First-principles data

amorphous Sb27Ge12S49Se12 | r2SCAN (remark: a learned potential made the glass) | static dielectric constant 14.0
amorphous Ti76Hf24 oxide | r2SCAN (remark: a learned potential made the glass) | static dielectric constant 27.6
amorphous Hf0.53Al0.37Nb0.1O1.865 | r2SCAN (remark: a learned potential made the glass) | static dielectric constant 15.0
amorphous B0.41Mg0.24Si0.21P0.14O1.625 | r2SCAN (remark: a learned potential made the glass) | static dielectric constant 5.10
amorphous Sn0.57Ga0.25In0.18O1.78 | r2SCAN (remark: a learned potential made the glass) | static dielectric constant 13.8
amorphous Al71Ti29 oxide | r2SCAN (remark: a learned potential made the glass) | static dielectric constant 13.7
amorphous Zr0.48La0.26Si0.14Ti0.12O1.87 | r2SCAN (remark: a learned potential made the glass) | static dielectric constant 20.2
amorphous In0.85W0.15O1.72 | r2SCAN (remark: a learned potential made the glass) | static dielectric constant 17.8
amorphous In0.91Zn0.09O1.45 | r2SCAN (remark: a learned potential made the glass) | static dielectric constant 15.7
amorphous SiAlBOxNy (Si:Al:B = 87:8:5, O:N = 54:46) | r2SCAN (remark: a learned potential made the glass) | static dielectric constant 6.27
amorphous Al74Hf26 oxide | r2SCAN (remark: a learned potential made the glass) | static dielectric constant 10.8
amorphous Ga53Zn47 oxide | r2SCAN (remark: a learned potential made the glass) | static dielectric constant 11.1
amorphous In0.69Sn0.31O1.66 | r2SCAN (remark: a learned potential made the glass) | static dielectric constant 14.8
amorphous Al0.61Hf0.34Si0.05O1.695 | r2SCAN (remark: a learned potential made the glass) | static dielectric constant 12.0
amorphous Si0.69La0.12Al0.1P0.09O1.935 | r2SCAN (remark: a learned potential made the glass) | static dielectric constant 5.74
amorphous In0.35Zn0.33Ga0.32O1.33 | r2SCAN (remark: a learned potential made the glass) | static dielectric constant 13.5